When BaFS (#12) is calculated with SevenNet-0 (machine-learned potential), the E_f is -2.64 eV atom⁻¹. We ran HSE06+D3(BJ) on a two-dimensional structure of Se4SnZr (#36) (1-layer slab) (remark: doubtful: it includes the strain energy of another functional's geometry) and found that its E_f is -0.83 eV atom⁻¹. When C3Hf4N4Ti3 (#160) is calculated with PET-OMat-S (machine-learned potential), the E_f is -1.44 eV atom⁻¹. We ran r2SCAN meta-GGA on Ca2Pd3Si (R-3m) and found that its E_f is -0.83 eV atom⁻¹.